Simulation summary

With DFT-PBEsol, we obtain for Co$_{2}$ZnO$_{3}$ (space group No. 12) (spin polarisation off) (remark: doubtful: it includes the strain energy of another functional's geometry) an energy relative to the ferromagnetic start of 353.4 meV per Co atom.
Calculations on Co$_{3}$CdN (space group No. 221) (spin polarisation off) with DFT-PBEsol yield an energy relative to the ferromagnetic start of 43.33 meV per Co atom.
With DFT (LDA), we obtain for CoAuAg$_{2}$ (space group No. 25) (spins antiparallel between neighbouring (010) planes) (remark: doubtful: it includes the strain energy of another functional's geometry) an energy relative to the ferromagnetic start of 14.25 meV per Co atom.
Calculations on LuYCo$_{4}$ (space group No. 216) (spin polarisation off) with WC (remark: doubtful: it includes the strain energy of another functional's geometry) yield an energy relative to the ferromagnetic start of 12.25 meV per Co atom.
With DFT-PBEsol, we obtain for ThCr2Si2-type BaCo$_{2}$As$_{2}$ (space group No. 139) (spin polarisation off) (remark: doubtful: it includes the strain energy of another functional's geometry) an energy relative to the ferromagnetic start of 1.33 meV per Co atom.
With DFT (r2SCAN), we obtain for fcc cobalt metal (spins antiparallel between neighbouring (111) planes) (remark: doubtful: it includes the strain energy of another functional's geometry) an energy relative to the ferromagnetic start of 391.3 meV per Co atom.
Calculations on CoAg$_{2}$Al (space group No. 156) (spin polarisation off) with DFT-PBEsol (remark: doubtful: it includes the strain energy of another functional's geometry) yield an energy relative to the ferromagnetic start of 38.02 meV per Co atom.
With DFT (LDA), we obtain for L10 CoPt (space group No. 123) (spins antiparallel between neighbouring (001) planes) (remark: doubtful: it includes the strain energy of another functional's geometry) an energy relative to the ferromagnetic start of 20.67 meV per Co atom.
With PBE+U, we obtain for CaCoSi2O6 (space group C2/c) (no spin) (remark: doubtful: it includes the strain energy of another functional's geometry) an energy relative to the ferromagnetic start of 2209 meV per Co atom.
Calculations on CoTa2O6 (space group P42/mnm) (spins alternating (001) planes) with revTPSS (remark: doubtful: it includes the strain energy of another functional's geometry) yield an energy relative to the ferromagnetic start of 1.62 meV per Co atom.
With DFT (LDA), we obtain for WCo$_{2}$Al (space group No. 225) (spins antiparallel between neighbouring (110) planes) (remark: doubtful: it includes the strain energy of another functional's geometry) an energy relative to the ferromagnetic start of 4.14 meV per Co atom.
With revPBE, we obtain for dicobalt silicide (Co$_{2}$Si) (space group No. 225) (spin polarisation off) (remark: doubtful: it includes the strain energy of another functional's geometry) an energy relative to the ferromagnetic start of 2.19 meV per Co atom.